Calculated properties

compound	symmetry	case	theory	result
HfN<sub>2</sub>W<sub>2</sub>	Immm	-	WC	mean density of states in a window of roughly ±0.2 eV centred on E<sub>F</sub> 0.374 states/eV per atom
SrAu3Ag2	P6/mmm	-	HSE06	mean density of states in a window of roughly ±0.2 eV centred on E<sub>F</sub> 0.303 states/eV per atom
anti-ThCr2Si2-type BiLa<sub>2</sub>O<sub>2</sub>	-	-	revTPSS	mean density of states in a window of roughly ±0.2 eV centred on E<sub>F</sub> 0.157 states/eV per atom
Ru2Co2PtNi	P4/mmm	-	r2SCAN+rVV10	mean density of states in a window of roughly ±0.2 eV centred on E<sub>F</sub> 0.990 states/eV per atom; spin polarisation of the electronic states near the Fermi level 4.73 %; maximum local spin moment 2.141 μ_B
CaMgSn	P63mc	-	PBEsol	mean density of states in a window of roughly ±0.2 eV centred on E<sub>F</sub> 0.147 states/eV per atom; polycrystalline shear modulus in the Voigt-Reuss-Hill approximation 31.56 GPa; modulus of elasticity (Hill average) 75.40 GPa; stiffness matrix element C11 93.80 GPa; stiffness matrix element C12 32.03 GPa; stiffness matrix element C13 19.85 GPa
C49 Si<sub>2</sub>Zr	-	at 9 GPa	PBEsol	mean density of states in a window of roughly ±0.2 eV centred on E<sub>F</sub> 0.194 states/eV per atom
BaRhSi<sub>2</sub>	R-3m	-	M06-SX	mean density of states in a window of roughly ±0.2 eV centred on E<sub>F</sub> 0.481 states/eV per atom; ⟨v<sub>F</sub>⟩ 6.473 10⁵ m/s
IrCoGeSi	Pmn21	on the lattice of IrPdGeSi	BEEF-vdW	mean density of states in a window of roughly ±0.2 eV centred on E<sub>F</sub> 0.808 states/eV per atom
Cu<sub>2</sub>NiSc<sub>3</sub>	Cmmm	-1.5% biaxial strain in the (001) plane	r2SCAN	mean density of states in a window of roughly ±0.2 eV centred on E<sub>F</sub> 0.646 states/eV per atom; mean in-plane normal stress in the tension-positive convention -2.166 GPa
GaNb<sub>2</sub>	P-62m	on the lattice of Nb2Si	r2SCAN	mean density of states in a window of roughly ±0.2 eV centred on E<sub>F</sub> 0.571 states/eV per atom
LaPd<sub>4</sub>Pt	Cmmm	-	optB88-vdW	mean density of states in a window of roughly ±0.2 eV centred on E<sub>F</sub> 0.734 states/eV per atom
GaMg<sub>6</sub>Sn	Amm2	-	PBEsol	mean density of states in a window of roughly ±0.2 eV centred on E<sub>F</sub> 0.348 states/eV per atom
LaPdSi	I4<sub>1</sub>md	+2.25% uniaxial strain along [110]	PBEsol	mean density of states in a window of roughly ±0.2 eV centred on E<sub>F</sub> 0.638 states/eV per atom; E<sub>strained</sub> − E<sub>unstrained</sub> 2.947 meV atom⁻¹; uniaxial tensile stress (negative in compression) 1.958 GPa
Co<sub>2</sub>Ru<sub>3</sub>W	P-6m2	-	AM05	mean density of states in a window of roughly ±0.2 eV centred on E<sub>F</sub> 1.079 states/eV per atom; spin polarisation of the electronic states near the Fermi level 0.97 %; maximum local spin moment 1.023 μ_B
Al<sub>2</sub>C<sub>3</sub>Ta	P-3m1	-1% biaxial strain in the (10-10) plane	PBEsol	mean density of states in a window of roughly ±0.2 eV centred on E<sub>F</sub> 0.303 states/eV per atom; E<sub>strained</sub> − E<sub>unstrained</sub> 2.901 meV atom⁻¹; mean in-plane normal stress in the tension-positive convention -4.709 GPa
CaRuPtSi2	I-4m2	-	r2SCAN	mean density of states in a window of roughly ±0.2 eV centred on E<sub>F</sub> 0.286 states/eV per atom